First-principles data

HSE06 hybrid DFT run on C10H14O4Pt in P-1, +1% biaxial strain in the (001) plane finished: calculated smallest direct gap = 3.671 eV
r2SCAN meta-GGA run on V11Mo in Immm finished: cell length a = 4.217 Å, lattice parameter b = 5.991 Å, cell length c = 12.76 Å, ρ_calc = 6.759 g/cm3, average nearest-neighbor distance = 2.561 Å, smallest first-neighbour distance of vanadium = 2.537 Å
DFT (PBEsol) run on Sr2ZrSnO6 in Fm-3m finished: E_f = -2.83 eV/atom
r2SCAN meta-GGA run on TaCoNi in Cmcm finished: B_0 = 250 GPa
HSE06 hybrid DFT run on Ag4CuAuNb2Te8 in I-4m2 finished: cell length a = 9.146 Å, cell length c = 12.36 Å, ρ_calc = 6.097 g/cm3, average nearest-neighbor distance = 2.675 Å, smallest first-neighbour distance of copper = 2.597 Å, longest Cu–neighbour distance in the first coordination sphere = 2.597 Å
DFT (PBEsol) run on InAlPAs in P3m1 finished: hole effective mass (harmonic mean over directions) = 0.177 m0, shear modulus (VRH average) = 33.64 GPa, aggregate Young's modulus Y (VRH) = 86.74 GPa, second-order elastic constant C11 = 116.2 GPa, second-order elastic constant C12 = 48.45 GPa
r2SCAN meta-GGA run on L12 NbRu3 in Pm-3m, +1.2% uniaxial strain along [110] finished: ρ_calc = 11.25 g/cm3, average nearest-neighbor distance = 2.738 Å, smallest first-neighbour distance of niobium = 2.738 Å, longest Nb–neighbour distance in the first coordination sphere = 2.773 Å, avg. transverse strain ε_T = -0.365 %
r2SCAN+rVV10 run on MoZn in I4/mmm, -1% biaxial strain in the (100) plane finished: atomic volume = 14.5 Å³ per atom
r2SCAN+D3(BJ) run on Po3AsP in P2/c, +0.75% biaxial strain in the (100) plane finished: calculated electronic band gap = 0.00 eV
HSE06 hybrid DFT run on MgCdS2 in P4/mmm, at 12 GPa finished: calculated electronic band gap = 1.17 eV
TASK run on NaC9H7O7 in P-1, -1.5% uniaxial strain along [001] finished: calculated electronic band gap = 3.94 eV
DFT (PBEsol) run on SrMnNiGe2 in C2 finished: net magnetization = 0.30 μB per atom
r2SCAN meta-GGA run on Ta3Co2Cu3 in P-62m finished: ρ_calc = 12.61 g/cm3, average nearest-neighbor distance = 2.513 Å, cell length a = 6.476 Å, cell length c = 3.087 Å, mean bond length between the Ta site and its 12 nearest neighbours = 2.736 Å
BLYP run on NbIrSi in Pnma (remark: doubtful: it includes the strain energy of another functional's geometry) finished: E_f = -0.64 eV/atom
PBEsol+DMFT run on NaPbMnH6 in F-43m finished: long-time d-shell moment in the paramagnet (maximum over sites) = 2.144 μB, maximum equal-time d-shell moment = 2.517 μB
MACE-MPA-0 (machine-learned potential) run on Ta3Nb3In2 in I4mm finished: B_0 = 143 GPa